Relaxed structures from a DFT study of N on O's site near the interface of Al2O3 on Al0.25Ga0.75N(0001)

They can include metastable forms and reference structures, such as a clean host or a free molecule. Learned potentials proposed many of the starting structures, and made any amorphous part.

A periodic cell (Al71Ga56H4N76O78, charge -1), relaxed in r2SCAN:
285
Lattice="11.4785 0 0 -0.4415 11.47 0 -0.3357 -0.4538 23.5157" pbc="T T T"
N 3.479 0.893 0.013
N 5.566 3.183 0.035
N 8.71 2.404 0.146
N 2.518 4.006 0.117
N 10.936 4.801 0.106
N 7.832 5.5 0.063
N 0.789 10.097 0.058
N 0.343 1.689 0.191
N 4.699 6.295 0.199
N 6.91 8.6 0.183
N 6.523 0.17 0.311
N 1.723 7.087 0.271
N 10.028 7.85 0.324
N 3.938 9.335 0.251
N 9.101 10.929 0.324
Al 5.161 1.464 0.723
Ga 2.168 2.185 0.718
Ga 10.462 3.013 0.743
Ga 7.336 3.725 0.682
Ga 4.309 4.469 0.762
Ga 1.206 5.259 0.797
Ga 9.559 6.005 0.804
Ga 6.527 6.769 0.776
Al 3.474 7.579 0.838
Ga 0.342 8.358 0.847
Ga 2.553 10.629 0.754
Ga 10.944 11.345 0.801
Al 8.27 0.726 0.874
Ga 8.655 9.099 0.895
Al 5.653 9.843 0.857
N 5.152 1.397 2.666
N 2.134 2.172 2.693
N 10.497 2.974 2.697
N 7.38 3.73 2.68
N 4.297 4.493 2.72
N 1.221 5.308 2.75
N 6.505 6.802 2.729
N 3.378 7.563 2.724
N 5.643 9.898 2.741
N 2.533 10.674 2.714
N 10.931 11.376 2.743
N 8.222 0.688 2.752
N 9.594 6.017 2.757
N 0.377 8.311 2.786
N 8.707 9.096 2.81
Al 6.484 0.189 3.336
Al 3.424 0.936 3.332
Ga 8.716 2.479 3.35
Ga 5.62 3.197 3.316
Ga 2.529 3.979 3.338
Ga 4.733 6.287 3.346
Ga 3.85 9.368 3.341
Ga 0.347 1.702 3.35
Ga 10.932 4.75 3.376
Ga 7.814 5.505 3.353
Al 1.664 7.048 3.37
Ga 10.051 7.81 3.376
Ga 6.934 8.583 3.4
Ga 0.79 10.12 3.393
Ga 9.145 10.897 3.388
N 6.502 0.183 5.232
N 3.385 0.898 5.247
N 0.292 1.724 5.307
N 8.765 2.478 5.306
N 5.625 3.216 5.27
N 2.523 3.977 5.288
N 10.907 4.706 5.333
N 7.791 5.545 5.303
N 4.774 6.316 5.298
N 1.643 7.037 5.264
N 10.015 7.84 5.323
N 6.969 8.564 5.345
N 3.817 9.389 5.287
N 0.805 10.13 5.337
N 9.152 10.842 5.336
Ga 8.266 0.682 5.924
Ga 5.156 1.432 5.9
Ga 2.078 2.193 5.943
Al 10.484 2.959 5.946
Ga 7.395 3.735 5.916
Ga 4.3 4.508 5.886
Ga 1.203 5.256 5.947
Ga 9.585 6.028 5.917
Al 6.509 6.807 5.904
Ga 3.409 7.583 5.91
Ga 0.326 8.328 5.935
Al 8.715 9.088 5.924
Ga 5.611 9.87 5.907
Al 2.531 10.634 5.922
Ga 11.368 -0.08 5.962
N 5.14 1.448 7.846
N 4.248 4.493 7.82
N 6.51 6.808 7.782
N 8.737 9.099 7.811
N 5.559 9.879 7.843
N 2.545 10.608 7.819
N -0.08 -0.05 7.917
N 8.267 0.706 7.878
N 2.036 2.227 7.917
N 10.477 2.903 7.854
N 7.419 3.698 7.863
N 1.231 5.225 7.917
N 9.598 6.015 7.852
N 3.41 7.626 7.854
N 0.326 8.317 7.879
Ga 5.607 3.239 8.442
Ga 4.736 6.301 8.416
Ga 6.941 8.62 8.436
Ga 6.482 0.189 8.497
Ga 3.376 0.922 8.51
Al 0.308 1.688 8.546
Al 8.727 2.448 8.467
Al 2.553 3.97 8.476
Ga 10.883 4.721 8.503
Ga 7.816 5.529 8.469
Ga 1.659 7.055 8.505
Ga 10.034 7.796 8.509
Al 3.837 9.377 8.468
Ga 0.786 10.095 8.538
Ga 9.171 10.878 8.508
N 4.723 6.271 10.318
N 6.915 8.719 10.341
N 6.44 0.208 10.447
N 8.756 2.463 10.35
N 5.579 3.273 10.377
N 2.626 3.974 10.382
N 7.794 5.532 10.397
N 10.035 7.764 10.45
N 3.832 9.413 10.359
N 3.348 0.89 10.477
N 0.281 1.68 10.496
N 10.853 4.694 10.466
N 1.665 7.031 10.469
N 0.827 10.046 10.5
N 9.191 10.879 10.451
Ga 7.386 3.726 10.915
Ga 1.211 5.202 10.878
Ga 5.11 1.51 11.025
Al 10.437 2.933 11.048
Al 4.353 4.567 10.989
Ga 6.464 6.857 11.024
Ga 3.475 7.595 10.982
Ga 8.701 9.097 11.015
Al 5.577 9.904 10.993
Ga 8.254 0.679 11.067
Ga 2.063 2.228 11.067
Ga 0.313 8.254 11.145
Al 2.534 10.595 11.11
Ga -0.088 -0.192 11.194
Ga 9.509 6.012 11.171
H 8.268 0.675 12.601
O 7.321 3.373 12.749
O 1.131 4.992 12.704
O 5.271 10.006 12.721
O 4.732 2.003 12.85
O 4.674 4.744 12.759
N 6.486 7.292 12.762
O 3.745 7.535 12.802
O 9.052 8.957 12.836
O 10.393 2.987 12.876
O 2.539 10.8 12.899
O 1.861 2.429 12.992
O 9.049 6.117 13.007
O 0.226 7.878 13.043
O -0.281 10.723 13.001
Al 8.069 7.638 13.505
Al 5.676 3.391 13.629
Al 0.503 3.578 13.672
Al 5.297 8.363 13.656
Al 8.745 2.88 13.76
Al 4.013 6.088 13.784
Al 0.847 6.379 13.771
Al 4.116 10.809 13.851
Al 3.312 2.159 13.981
Al 10.534 9.159 13.961
Al 1.119 11.131 14.174
O 8.702 1.302 14.625
O -0.347 5.363 14.612
O 2.403 6.139 14.639
O 5.567 0.423 14.843
Al 9.35 5.739 14.78
O 6.93 8.611 14.81
O 4.159 3.491 14.857
O 4.216 9.351 14.855
O 3.133 0.659 14.975
O 4.997 6.774 15.043
O 9.634 7.614 15.003
O 0.455 0.796 15.073
O 6.708 2.934 15.086
O 9.031 3.988 15.058
O 0.752 9.638 15.129
O 9.472 10.202 15.136
Al 10.174 0.452 15.257
O 0.858 3.353 15.405
Al 7.062 1.111 15.453
O 7.531 5.884 15.565
Al 7.993 9.567 15.866
Al 6.479 7.257 15.995
Al 7.507 4.168 16.185
Al -0.098 4.763 16.34
Al 4.532 0.768 16.364
Al 2.398 6.353 16.396
O 7.288 11.052 16.438
Al 4.044 9.042 16.539
Al 0.556 1.936 16.556
Al 4.357 3.864 16.584
O 2.538 8.104 16.742
O 10.312 1.297 16.782
O 9.774 5.715 16.847
Al 1.006 9.105 16.775
O 0.786 6.142 16.892
Al 9.652 7.498 16.894
O 8.014 8.209 17.014
O 6.157 1.374 17.061
O 3.809 2.269 17.138
O 5.933 4.418 17.235
O 3.276 5.109 17.303
O 5.334 8.006 17.251
O 10.83 8.774 17.319
O 3.961 10.672 17.307
O -0.2 3.425 17.559
O 8.496 3.722 17.672
Al 7.163 0.32 17.953
O 1.512 1.331 18
Al 9.616 2.402 17.956
O 1.581 9.812 18.368
Al 9.081 5.272 18.559
O 8.489 1.133 18.674
Al 3.258 2.239 18.812
O 9.726 7.141 18.901
Al 5.066 7.597 18.948
Al 5.886 4.555 19.047
Al 10.267 9.201 18.98
Al 1.518 -0.082 19.099
O 5.901 10.726 19.103
O 2.102 3.598 19.221
Al 2.921 5.231 19.231
O 8.681 10.037 19.229
Al 4.083 10.579 19.213
O -0.634 10.924 19.178
Al 0.277 3.374 19.338
O 4.647 5.932 19.309
O 3.744 8.741 19.295
O 1.684 6.572 19.377
O 3.396 0.533 19.479
O 10.566 2.068 19.486
O 4.783 3.199 19.532
O 10.638 4.852 19.516
Al 1.947 8.376 19.532
Al 9.85 0.398 19.566
O 7.522 5.136 19.576
Al -0.18 6.588 19.705
Al 7.103 9.609 19.719
O 6.494 8.016 19.818
O 0.123 8.446 19.968
O 1.574 -0.338 21.021
O 6.699 1.993 21.218
O 0.537 3.529 21.224
O 3.034 5.045 21.173
O 3.982 10.543 21.202
O 9.291 0.536 21.295
O 3.394 2.21 21.43
Al 5.213 2.857 21.41
O 5.783 4.681 21.423
O 2.043 8.595 21.356
Al 3.174 0.383 21.546
O 8.919 3.77 21.468
Al 7.577 5.052 21.507
O 10.818 6.299 21.47
O 7.219 9.685 21.496
O 8.009 6.846 21.609
O 4.815 7.562 21.603
O 10.007 9.201 21.622
Al 0.464 9.521 21.623
Al 2.229 3.562 21.748
Al 10.58 4.472 21.699
Al 8.32 2.041 21.763
Al 4.458 5.817 21.846
Al 6.615 7.999 21.753
Al 3.666 8.93 21.899
Al 9.618 7.465 22.012
Al 8.734 10.401 22.02
H 0.001 1.212 22.685
H 6.213 -0.302 22.8
H 1.35 6.655 22.766

A periodic cell (Al71Ga56H4N76O78, charge +1), relaxed in r2SCAN:
285
Lattice="11.4785 0 0 -0.4415 11.47 0 -0.3357 -0.4538 23.5157" pbc="T T T"
N 3.481 0.884 0.02
N 5.568 3.176 0.036
N 2.519 4.004 0.128
N 10.94 4.795 0.123
N 7.832 5.493 0.063
N 0.795 10.086 0.065
N 0.35 1.679 0.2
N 8.713 2.396 0.153
N 4.702 6.29 0.202
N 6.908 8.591 0.186
N 6.527 0.16 0.318
N 1.726 7.079 0.282
N 10.029 7.842 0.334
N 3.934 9.325 0.256
N 9.108 10.92 0.337
Al 5.167 1.453 0.729
Ga 2.174 2.179 0.728
Ga 7.34 3.717 0.69
Ga 10.468 3 0.751
Ga 4.315 4.463 0.77
Ga 1.212 5.254 0.815
Ga 9.558 5.998 0.816
Ga 6.53 6.761 0.783
Ga 2.556 10.621 0.769
Ga 10.951 11.335 0.814
Al 8.274 0.715 0.886
Al 3.477 7.569 0.853
Ga 0.346 8.348 0.858
Ga 8.655 9.091 0.906
Al 5.654 9.832 0.864
N 5.168 1.38 2.673
N 2.152 2.158 2.702
N 10.514 2.957 2.703
N 7.394 3.715 2.688
N 4.313 4.481 2.727
N 6.519 6.788 2.738
N 3.395 7.549 2.739
N 5.655 9.88 2.75
N 2.55 10.656 2.729
N 8.235 0.669 2.764
N 1.238 5.295 2.765
N 9.608 6.003 2.769
N 0.391 8.294 2.799
N 8.719 9.08 2.821
N 10.946 11.358 2.756
Al 6.499 0.169 3.344
Al 3.442 0.919 3.339
Ga 8.733 2.461 3.348
Ga 5.634 3.179 3.318
Ga 2.548 3.964 3.344
Ga 0.365 1.685 3.352
Ga 10.949 4.733 3.376
Ga 7.827 5.49 3.358
Ga 4.75 6.272 3.356
Al 1.682 7.034 3.381
Ga 10.065 7.798 3.385
Ga 6.947 8.568 3.409
Ga 3.868 9.351 3.358
Ga 0.807 10.102 3.4
Ga 9.16 10.878 3.397
N 6.524 0.152 5.247
N 3.412 0.875 5.258
N 0.321 1.7 5.312
N 8.793 2.45 5.306
N 5.646 3.189 5.276
N 2.554 3.958 5.299
N 10.94 4.683 5.337
N 7.817 5.522 5.315
N 4.803 6.295 5.316
N 1.677 7.019 5.281
N 10.04 7.824 5.34
N 3.85 9.366 5.314
N 0.834 10.106 5.348
N 6.994 8.542 5.36
N 9.176 10.813 5.354
Ga 8.289 0.657 5.921
Ga 5.183 1.405 5.902
Ga 2.107 2.171 5.939
Al 10.512 2.934 5.935
Ga 7.42 3.701 5.897
Ga 4.33 4.486 5.891
Ga 1.235 5.236 5.944
Ga 9.62 6.004 5.903
Al 6.538 6.789 5.909
Ga 3.442 7.559 5.928
Ga 0.357 8.306 5.935
Al 8.732 9.062 5.941
Ga 5.646 9.842 5.931
Al 2.56 10.611 5.928
Ga -0.083 -0.104 5.955
N 10.513 2.875 7.848
N 7.452 3.65 7.846
N 4.293 4.47 7.838
N 9.65 5.984 7.846
N 6.557 6.784 7.799
N 2.584 10.579 7.833
N -0.045 -0.078 7.917
N 8.295 0.672 7.882
N 5.177 1.41 7.858
N 2.075 2.205 7.922
N 1.278 5.204 7.926
N 3.461 7.595 7.892
N 0.369 8.287 7.891
N 8.747 9.062 7.851
N 5.61 9.838 7.891
Al 8.765 2.411 8.448
Ga 5.646 3.201 8.43
Ga 7.864 5.472 8.399
Ga 4.797 6.267 8.427
Ga 6.519 0.159 8.514
Ga 3.411 0.898 8.505
Al 0.348 1.664 8.526
Al 2.594 3.945 8.474
Ga 10.939 4.685 8.474
Ga 1.705 7.027 8.51
Ga 10.075 7.767 8.483
Ga 6.964 8.572 8.501
Al 3.876 9.357 8.482
Ga 0.822 10.07 8.528
Ga 9.205 10.857 8.489
N 8.802 2.412 10.336
N 7.876 5.434 10.316
N 5.624 3.231 10.374
N 2.678 3.956 10.391
N 4.844 6.243 10.357
N 10.087 7.726 10.445
N 3.875 9.401 10.385
N 9.23 10.846 10.434
N 6.48 0.167 10.486
N 3.384 0.867 10.48
N 0.323 1.66 10.479
N 10.922 4.655 10.457
N 1.744 7.008 10.505
N 6.933 8.628 10.492
N 0.858 10.018 10.5
Ga 7.433 3.653 10.892
Ga 1.271 5.177 10.896
Ga 3.568 7.576 10.946
Ga 5.14 1.482 11.027
Al 10.473 2.894 11.027
Al 4.411 4.528 10.974
Ga 9.57 5.953 11.024
Ga 6.625 6.729 11.033
Ga 8.774 9.073 10.99
Ga -0.047 -0.192 11.149
Ga 8.304 0.642 11.072
Ga 2.101 2.205 11.052
Ga 0.369 8.229 11.136
Al 5.593 9.888 11.054
Al 2.557 10.581 11.106
H 8.359 0.634 12.607
O 7.347 3.315 12.736
O 4.744 4.735 12.743
O 1.16 4.989 12.729
O 4.119 7.496 12.737
N 7.269 6.582 12.838
O 9.165 9.031 12.814
O 5.287 9.956 12.808
O 4.742 1.993 12.866
O 10.403 2.959 12.857
O 8.797 6.052 12.909
O 2.56 10.791 12.893
O 1.867 2.414 12.982
O -0.224 10.806 12.978
O 0.237 7.89 13.059
Al 5.713 3.375 13.613
Al 0.501 3.554 13.637
Al 8.77 2.843 13.74
Al 8.252 7.846 13.676
Al 4.066 6.041 13.774
Al 0.814 6.369 13.801
Al 5.147 8.472 13.886
Al 10.669 9.302 13.907
Al 4.083 10.891 13.889
Al 3.319 2.212 13.979
Al 1.598 -0.258 14.167
O 10.999 5.359 14.51
O 8.697 1.29 14.636
O 2.459 6.237 14.575
O 6.918 8.651 14.692
O 4.129 3.574 14.842
O 5.582 0.427 14.882
O 3.157 0.681 14.941
Al 9.223 5.687 14.875
O 5.12 6.879 14.904
O 9.505 7.553 14.975
O 4.108 9.438 14.956
O 0.463 0.831 15.079
O 6.653 2.921 15.099
O 8.962 3.945 15.06
O 0.731 9.685 15.094
O 9.475 10.207 15.111
Al 10.184 0.469 15.268
O 0.839 3.395 15.373
Al 7.068 1.128 15.478
O 7.475 5.836 15.666
Al 7.983 9.619 15.86
Al 6.507 7.269 16.036
Al 7.433 4.114 16.236
Al -0.14 4.771 16.278
Al 4.558 0.802 16.404
Al 2.366 6.398 16.357
O 7.275 11.066 16.458
Al 0.554 1.973 16.565
Al 4.311 3.886 16.591
O 0.711 6.233 16.664
O 2.493 8.133 16.734
Al 0.954 9.122 16.75
Al 3.982 9.101 16.662
O 10.314 1.315 16.784
O 9.743 5.702 16.808
Al 9.613 7.483 16.927
O 7.952 8.213 16.939
O 6.174 1.403 17.09
O 3.792 2.285 17.13
O 5.293 7.99 17.224
O 5.881 4.401 17.265
O 3.227 5.154 17.255
O 10.765 8.803 17.272
O 3.958 10.735 17.361
O -0.197 3.458 17.534
O 8.478 3.712 17.677
Al 7.163 0.338 17.991
O 1.511 1.35 17.993
Al 9.616 2.411 17.962
O 1.533 9.827 18.332
Al 9.05 5.255 18.561
O 8.498 1.147 18.683
Al 3.247 2.253 18.823
O 9.686 7.133 18.838
Al 5.05 7.6 18.953
Al 10.265 9.25 18.96
Al 1.514 -0.063 19.097
Al 5.855 4.549 19.087
O 5.901 10.742 19.13
O 2.093 3.625 19.189
Al 2.89 5.256 19.234
O 3.72 8.763 19.223
O 8.667 10.04 19.194
O -0.643 10.953 19.168
Al 0.272 3.409 19.333
O 4.614 5.936 19.287
O 1.635 6.582 19.297
Al 4.087 10.61 19.269
O 3.372 0.546 19.494
O 10.576 2.091 19.478
O 4.762 3.184 19.544
O 10.623 4.873 19.474
Al 1.916 8.388 19.498
Al 9.854 0.426 19.583
O 7.504 5.135 19.574
Al -0.224 6.599 19.698
Al 7.104 9.618 19.736
O 6.484 8.027 19.799
O 0.09 8.446 19.932
O 1.56 -0.344 21.021
O 6.699 1.999 21.215
O 0.534 3.565 21.211
O 3.008 5.07 21.167
O 3.96 10.534 21.201
O 9.292 0.536 21.3
O 2.03 8.585 21.322
O 3.372 2.218 21.44
Al 5.205 2.848 21.431
O 5.766 4.685 21.402
O 8.92 3.773 21.468
Al 7.571 5.05 21.516
O 10.791 6.299 21.456
O 7.229 9.679 21.503
Al 3.15 0.389 21.564
O 8 6.848 21.603
O 4.8 7.567 21.58
O 10.008 9.201 21.623
Al 0.457 9.52 21.634
Al 10.574 4.474 21.733
Al 8.316 2.043 21.775
Al 2.22 3.579 21.766
Al 6.608 7.997 21.76
Al 4.443 5.82 21.853
Al 3.643 8.921 21.913
Al 9.605 7.467 22.028
Al 8.739 10.402 22.038
H 0.01 1.197 22.694
H 6.223 -0.313 22.808
H 1.357 6.644 22.777

A periodic cell (Al71Ga56H4N76O78, charge +3), relaxed in r2SCAN:
285
Lattice="11.4785 0 0 -0.4415 11.47 0 -0.3357 -0.4538 23.5157" pbc="T T T"
N 3.481 0.891 0.021
N 5.572 3.181 0.038
N 2.52 4.003 0.137
N 10.937 4.798 0.127
N 7.831 5.497 0.064
N 0.792 10.097 0.07
N 0.346 1.683 0.204
N 8.709 2.398 0.156
N 4.705 6.295 0.198
N 6.905 8.593 0.186
N 6.525 0.161 0.32
N 1.723 7.082 0.28
N 10.028 7.847 0.33
N 3.929 9.327 0.253
N 9.106 10.92 0.351
Al 5.167 1.458 0.73
Ga 2.17 2.18 0.731
Ga 7.34 3.721 0.694
Ga 10.464 3.003 0.753
Ga 4.316 4.468 0.77
Ga 1.21 5.257 0.814
Ga 9.557 6.004 0.817
Ga 6.528 6.764 0.786
Ga 2.555 10.627 0.769
Ga 10.948 11.342 0.822
Al 8.27 0.717 0.89
Al 3.474 7.572 0.85
Ga 0.344 8.354 0.854
Ga 8.651 9.091 0.911
Al 5.649 9.835 0.863
N 5.165 1.382 2.676
N 2.146 2.158 2.704
N 10.507 2.959 2.707
N 7.391 3.719 2.694
N 4.311 4.483 2.731
N 6.515 6.789 2.745
N 3.392 7.549 2.741
N 2.546 10.658 2.729
N 8.23 0.671 2.77
N 1.231 5.295 2.763
N 9.601 6.006 2.773
N 0.383 8.297 2.797
N 8.711 9.079 2.829
N 5.651 9.879 2.753
N 10.94 11.361 2.763
Al 6.493 0.169 3.344
Al 3.437 0.921 3.337
Ga 5.631 3.178 3.315
Ga 2.541 3.963 3.336
Ga 0.36 1.688 3.353
Ga 8.729 2.462 3.35
Ga 10.943 4.733 3.374
Ga 7.822 5.492 3.363
Ga 4.746 6.272 3.356
Al 1.673 7.034 3.373
Ga 10.06 7.799 3.383
Ga 6.94 8.569 3.413
Ga 3.863 9.354 3.351
Ga 0.803 10.104 3.397
Ga 9.155 10.88 3.397
N 6.516 0.15 5.252
N 3.405 0.875 5.258
N 0.314 1.701 5.314
N 8.784 2.45 5.314
N 5.644 3.185 5.279
N 2.543 3.954 5.292
N 10.929 4.683 5.338
N 7.807 5.524 5.331
N 4.795 6.293 5.329
N 1.66 7.016 5.274
N 10.028 7.821 5.344
N 3.841 9.37 5.312
N 0.826 10.106 5.346
N 6.983 8.54 5.38
N 9.168 10.814 5.359
Ga 11.39 -0.102 5.947
Ga 8.28 0.657 5.917
Ga 5.173 1.402 5.898
Ga 2.1 2.17 5.934
Al 10.506 2.934 5.934
Ga 7.414 3.699 5.896
Ga 4.317 4.474 5.87
Ga 1.225 5.231 5.933
Ga 9.614 6.002 5.902
Al 6.529 6.787 5.915
Ga 3.42 7.564 5.899
Ga 0.345 8.309 5.923
Al 8.729 9.065 5.933
Ga 5.63 9.846 5.922
Al 2.549 10.614 5.924
N 4.278 4.449 7.823
N 6.539 6.78 7.845
N 2.57 10.581 7.833
N -0.052 -0.078 7.915
N 8.282 0.672 7.887
N 5.168 1.405 7.86
N 2.071 2.199 7.922
N 10.508 2.873 7.851
N 7.446 3.65 7.861
N 1.266 5.193 7.92
N 9.637 5.976 7.858
N 3.424 7.597 7.863
N 0.346 8.291 7.881
N 8.742 9.065 7.86
N 5.59 9.839 7.907
Ga 4.721 6.253 8.347
Al 8.766 2.408 8.444
Ga 5.636 3.191 8.421
Ga 7.871 5.454 8.397
Ga 6.962 8.603 8.439
Ga 6.507 0.167 8.515
Ga 3.402 0.895 8.508
Al 0.347 1.663 8.518
Al 2.581 3.934 8.47
Ga 10.935 4.678 8.477
Ga 1.669 7.021 8.481
Ga 10.069 7.758 8.482
Al 3.844 9.346 8.472
Ga 0.81 10.069 8.523
Ga 9.203 10.872 8.476
N 8.806 2.419 10.337
N 4.749 6.235 10.293
N 5.628 3.22 10.371
N 2.679 3.953 10.396
N 7.835 5.465 10.385
N 10.067 7.712 10.445
N 3.832 9.365 10.377
N 9.223 10.861 10.427
N 6.468 0.157 10.5
N 3.382 0.863 10.493
N 0.331 1.662 10.472
N 10.909 4.654 10.467
N 1.685 6.995 10.465
N 0.842 10.016 10.501
Ga 6.508 6.769 10.643
N 6.928 8.621 10.559
Ga 7.429 3.638 10.889
Ga 1.262 5.171 10.894
Ga 3.471 7.546 10.936
Ga 5.127 1.48 11.041
Al 10.49 2.891 11.024
Al 4.416 4.514 10.964
Ga 8.807 9.095 10.964
Al 5.53 9.892 11.045
Ga -0.043 -0.173 11.138
Ga 8.295 0.647 11.062
Ga 2.101 2.205 11.064
Ga 9.576 5.94 11.085
Ga 0.353 8.228 11.125
Al 2.538 10.58 11.119
H 8.369 0.652 12.6
O 7.413 3.303 12.737
O 4.918 4.769 12.693
O 1.24 5.019 12.738
O 3.872 7.296 12.75
O 9.289 9.037 12.785
O 5.093 9.916 12.756
O 4.751 2.051 12.905
O 10.458 2.948 12.855
O 8.979 6.028 12.938
O 2.529 10.83 12.907
O 1.887 2.449 12.996
O -0.204 10.88 12.973
O 0.281 7.91 13.072
Al 8.687 7.624 13.524
Al 5.799 3.384 13.571
Al 8.84 2.77 13.699
Al 0.53 3.599 13.676
Al 4.87 8.368 13.735
Al 0.859 6.384 13.813
N 6.864 8.252 13.751
Al 4.006 5.819 13.87
Al 10.784 9.382 13.904
Al 4.045 10.883 13.916
Al 3.33 2.312 14.009
Al 1.622 -0.17 14.157
O -0.384 5.289 14.536
O 8.703 1.244 14.629
O 6.916 9.21 14.602
O 2.432 6.221 14.699
O 4.072 3.845 14.794
Al 9.297 5.576 14.835
O 5.167 6.849 14.849
O 5.613 0.357 14.888
O 3.196 0.753 14.942
O 4.039 9.376 14.939
O 9.007 3.842 15.043
O 9.633 7.497 14.995
O 0.475 0.876 15.074
O 6.595 2.896 15.114
O 0.773 9.757 15.092
O 9.561 10.206 15.115
Al 10.212 0.479 15.273
O 0.928 3.395 15.412
Al 7.089 1.076 15.484
O 7.486 5.744 15.459
Al 8.146 9.621 15.972
Al 7.48 4.064 16.188
Al 6.41 6.942 16.198
Al -0.108 4.74 16.314
Al 4.589 0.802 16.402
Al 2.283 6.415 16.465
O 7.353 11.045 16.511
Al 0.577 1.974 16.575
Al 4.317 3.981 16.589
Al 3.964 9.071 16.666
O 10.332 1.293 16.799
O 9.7 5.616 16.757
O 0.628 6.242 16.787
O 7.884 8.058 16.76
O 2.44 8.152 16.767
Al 0.933 9.186 16.755
Al 9.671 7.399 16.904
O 6.208 1.378 17.087
O 3.85 2.345 17.065
O 5.905 4.615 17.208
O 5.23 7.877 17.233
O 10.718 8.829 17.237
O 3.213 5.186 17.305
O 3.97 10.722 17.339
O -0.2 3.432 17.541
O 8.452 3.671 17.67
Al 7.193 0.334 18.019
O 1.559 1.353 17.97
Al 9.629 2.397 17.97
O 1.511 9.856 18.337
Al 9.049 5.22 18.558
O 8.512 1.156 18.717
Al 3.258 2.266 18.769
O 9.677 7.079 18.766
Al 10.273 9.274 18.941
Al 5.018 7.607 19.006
Al 1.522 -0.038 19.11
Al 5.859 4.587 19.106
O 8.652 10.007 19.114
O 5.904 10.74 19.135
O 2.097 3.618 19.183
O 3.703 8.783 19.211
O -0.643 10.966 19.178
Al 2.892 5.249 19.276
O 4.609 5.941 19.331
O 1.648 6.581 19.315
Al 4.09 10.623 19.269
Al 0.282 3.41 19.351
O 3.393 0.569 19.472
O 10.6 2.088 19.488
O 4.773 3.205 19.487
O 10.624 4.857 19.458
Al 1.897 8.395 19.491
Al 9.869 0.445 19.607
O 7.513 5.136 19.567
Al -0.226 6.585 19.671
Al 7.109 9.62 19.741
O 6.488 8.03 19.784
O 0.068 8.425 19.887
O 1.566 -0.317 21.018
O 6.695 1.995 21.206
O 0.541 3.574 21.217
O 3.01 5.062 21.181
O 3.956 10.542 21.196
O 9.292 0.53 21.308
O 2.01 8.608 21.31
O 3.397 2.23 21.438
Al 5.21 2.851 21.429
O 5.773 4.685 21.387
O 10.778 6.296 21.432
O 8.921 3.771 21.466
Al 7.579 5.053 21.525
O 7.249 9.675 21.499
Al 3.163 0.404 21.57
O 8 6.852 21.596
O 4.795 7.58 21.561
O 10.019 9.212 21.611
Al 0.455 9.549 21.646
Al 10.574 4.475 21.741
Al 8.31 2.043 21.778
Al 2.225 3.573 21.779
Al 4.448 5.825 21.848
Al 6.61 8 21.765
Al 3.629 8.932 21.911
Al 9.609 7.471 22.021
Al 8.748 10.402 22.056
H 0.006 1.2 22.697
H 6.221 -0.308 22.809
H 1.354 6.646 22.774
